DFT results

formula; space group; case; functional; remark; result
4H-SiC; P63mc; Ti on Si's site next to interstitial O, in its lowest form at each charge; HSE; not checked against measurements; "lowest principal elastic dipole moment at charge 0 (positive sign: defect expands the lattice) 12.6 eV; intermediate principal elastic dipole component, charge 0 (sign convention: positive = expansive) 16.4 eV; highest principal component of the elastic dipole tensor, P_max (charge state 0, positive for expansion of the host) 35.3 eV"
interstitial H in amorphous In-Ga-Zn oxide (In:Ga:Zn = 1:1:4); -; 156-atom sample no. 1, Fermi level at the conduction band minimum, against ½H2; r²SCAN; "a learned potential made the glass; the activation energy is too high, to judge by measurements"; combined formation (lowest) and long-range migration energy, E_f + Eb, in the +1 charge state -0.01 eV
HfZrO4; Pc; Sc on Hf's site next to interstitial H, polar orthorhombic phase, Hf and Zr in alternate (001) planes, charge 0; r²SCAN; -; "Bader charge of one O atom 1.2 Å from the defect center -1.35 e; Bader charge of one O atom 1.8 Å from the defect center -1.33 e; Bader charge of one O atom 2.0 Å from the defect center -1.32 e; average net Bader charge of 2 oxygen atoms at a distance of 2.8 Å from the defect centre -1.33 e; Bader charge of one O atom 2.9 Å from the defect center -1.34 e; Bader charge of one O atom 3.0 Å from the defect center -1.35 e"
monoclinic hafnium dioxide; P21/c; vacancy–Mg complex (VO–MgHf), 3-fold Hf-coordinated O site, mean distance 2.08 Å, total magnetic moment 0 μB for q = 0 and 1 μB for q = -1, metastable configuration for q = 0; r²SCAN; such values missed their lab check; "relaxation energy in charge state 0, from the equilibrium geometry of charge state -1 1.16 eV; mean number of phonons emitted (Huang–Rhys factor) on relaxing in charge state 0 from the charge -1 geometry 37; ħω_eff, charge state q = 0, along the 0/-1 configuration coordinate 26 meV; relaxation energy in charge state -1, from the equilibrium geometry of charge state 0 1.08 eV; mean number of phonons emitted (Huang–Rhys factor) on relaxing in charge state -1 from the charge 0 geometry 34; ħω_eff, charge state q = -1, along the 0/-1 configuration coordinate 26 meV"
diamond-cubic Ge; Fd-3m; vacancy of Ge next to interstitial H, at the measured lattice, charge -2, spin 1/2, about Cs symmetry, nucleus: Ge with 4 Ge at 2.45 to 2.49 Å, 4.31 Å from the atom with the most spin, mean of 2 alike; HSE; "probably depends on the cell's size; sensitive to the k-mesh"; "∫(ρ↑ − ρ↓) dV over the atom's Voronoi cell 0.036 electrons; s-projected spin magnetization within the atom's PAW sphere 0.003 electrons; p-orbital spin population in the atom's PAW sphere 0.019 electrons; d-orbital spin population in the atom's PAW sphere 0.001 electrons"
H interstitial in amorphous In-Si-O (In:Si = 14:1); -; sample #2 (152 atoms), Fermi level at the CBM, relative to ½H2; DD-PBE0; "a learned potential made the glass; not checked against measurements"; "formation energy E^f[X^q] of the lowest-energy site, q = +1 -1.17 eV; most-stable-site formation energy (charge -1, only hydridic H counted at -1) 0.88 eV"
bare monoclinic ZrO2(-111); -; "surface O atom (bonded to 2 Zr, and to C of the adsorbate; 0.1 Å above the adsorbate-free surface's top heavy atom) beside intact adsorbed CO2, coverage 0.75 per nm²"; r2SCAN ΔSCF on r2SCAN+rVV10 geometries; its lab check passed, but had no case like this; "EB(O 1s) (adsorbate-free surface E_vac = 0, calibrated to one experimental line) 536.83 eV; oxygen 1s core-electron binding energy shift (ΔCEBE) from the same level in the substrate 1.68 eV; ΔBE_initial(O 1s) vs. substrate peak 0.74 eV; core-hole screening contribution to the O 1s BE shift relative to the substrate signal 0.94 eV"
reaction Mo((CH3)3CN)2(N(CH3)2)2* → Mo((CH3)3CN)2(N(CH3)2)* + N(CH3)2* on Si-terminated tetragonal MoSi2(112) precovered with 4.8 Cl per nm²; -; supercell area of 1.65 nm²; RPBE//rev-vdW-DF2; "the surface itself rearranges; the layer rearranges into a higher form than its reference, and a lower one may exist; any barrier to entering the layer is left out"; ETS relative to the gas-phase reactant 4.22 eV
amorphous oxide of In and Zn in the atomic ratio 1:2; -; "O atom (bonded to 2 In and 2 Zn; 3.08 Å from the defect) at interstitial H (charge -1; as H on metal; nearest metals Zn at 1.6 Å, Zn at 1.7 Å, In at 2.8 Å, Zn at 2.8 Å and Zn at 3.3 Å)"; LAK on r2SCAN geometries; "such values missed their lab check; a learned potential made the glass; usually not the lowest form at this charge"; ¹⁷O NMR quadrupolar coupling parameter C_Q 2.92 MHz
amorphous oxide of Ga and Zn in the atomic ratio 2:1; -; "Ga atom (bonded to 5 O; 3.51 Å from the defect) at an O vacancy holding two H (charge +2; as one H on metal and a hydroxyl; the missing O was bonded to 2 Ga and 2 Zn; nearest metals Ga at 1.9 Å, Zn at 1.9 Å, Ga at 2.4 Å, Zn at 2.5 Å and Zn at 3.3 Å)"; r²SCAN; "not checked against measurements; a learned potential made the glass; without the cell's charged background, about 0.2 eV higher per unit of positive charge; with the core hole its sign may differ"; "ΔEB(Ga 1s, initial state) with respect to the pristine-film Ga average -0.12 eV; defect-induced initial-state shift in the Ga 1s binding energy of the same atom 0.22 eV"
GaMe3 adsorbed on fluorinated hexagonal La2O3(0001), with 15.0 F per nm²; -; associative (non-dissociative) adsorption at 0.83 nm⁻²; rev-vdW-DF2//r2SCAN+rVV10; "not checked against measurements; one of several forms of this termination; the surface is metastable, as it has a lower form"; energy of adsorption, negative when adsorption is favorable -0.75 eV
cubic Sc2O3; Ia-3; Pt on Sc's site, on the 24d site with 6 O neighbours at a mean 2.12 Å, with the pure elements as reservoirs; rev-vdW-DF2 with HSE06 band edges; not checked against measurements; "formation energy with the Fermi level at midgap 9.35 eV; stable charge state q at midgap EF -1 e"